{"compound": "vanadium digermanide (VGe2)", "space_group": "I4/mmm", "method": "DFT-r2SCAN", "crystallographic density Dx [g/cm3]": 7.502, "nearest-neighbor distance averaged over all atoms [Å]": 2.638, "unit cell dimension a [Å]": 3.259, "c-axis lattice parameter [Å]": 8.180, "V-site bond length averaged over the 10 nearest neighbours [Å]": 2.677}
{"compound": "CeWO4", "space_group": "C2/c", "method": "DFT-PBEsol", "crystallographic density Dx [g/cm3]": 8.457, "nearest-neighbor distance averaged over all atoms [Å]": 1.979, "unit cell dimension a [Å]": 6.757, "lattice parameter b [Å]": 11.30, "c-axis lattice parameter [Å]": 5.074, "conventional unit-cell parameter β [°]": 128.1}
{"compound": "SrNi2Ga5", "space_group": "Immm", "method": "DFT-PBEsol", "crystallographic density Dx [g/cm3]": 6.830, "nearest-neighbor distance averaged over all atoms [Å]": 2.454, "unit cell dimension a [Å]": 3.969, "lattice parameter b [Å]": 6.944, "c-axis lattice parameter [Å]": 9.768, "Ni-site bond length averaged over the 7 nearest neighbours [Å]": 2.433}
{"compound": "Mg3Au4Al", "space_group": "I4/mmm", "method": "DFT-r2SCAN", "crystallographic density Dx [g/cm3]": 10.79, "nearest-neighbor distance averaged over all atoms [Å]": 2.788, "unit cell dimension a [Å]": 4.584, "c-axis lattice parameter [Å]": 13.00, "Au-site bond length averaged over the 14 nearest neighbours [Å]": 2.996}
{"compound": "Li2CdSiSe4", "space_group": "I-42m", "method": "DFT-r2SCAN", "crystallographic density Dx [g/cm3]": 4.088, "nearest-neighbor distance averaged over all atoms [Å]": 2.392, "unit cell dimension a [Å]": 5.752, "c-axis lattice parameter [Å]": 11.55, "Li-site bond length averaged over the 4 nearest neighbours [Å]": 2.522}
{"compound": "Mg6SiGe3", "space_group": "Imma", "method": "DFT-r2SCAN", "crystallographic density Dx [g/cm3]": 3.338, "nearest-neighbor distance averaged over all atoms [Å]": 2.648, "unit cell dimension a [Å]": 8.073, "lattice parameter b [Å]": 9.840, "c-axis lattice parameter [Å]": 9.813}
{"compound": "Cu7Al", "space_group": "I4/mmm", "method": "DFT-PBEsol", "crystallographic density Dx [g/cm3]": 8.417, "nearest-neighbor distance averaged over all atoms [Å]": 2.520, "unit cell dimension a [Å]": 3.599, "c-axis lattice parameter [Å]": 14.38, "Cu-site bond length averaged over the 12 nearest neighbours [Å]": 2.542}
{"compound": "Sn3PtNi12", "space_group": "P4/mmm", "method": "DFT-PBEsol", "crystallographic density Dx [g/cm3]": 10.66, "nearest-neighbor distance averaged over all atoms [Å]": 2.571, "unit cell dimension a [Å]": 3.665, "c-axis lattice parameter [Å]": 14.56, "Pt-site bond length averaged over the 12 nearest neighbours [Å]": 2.555}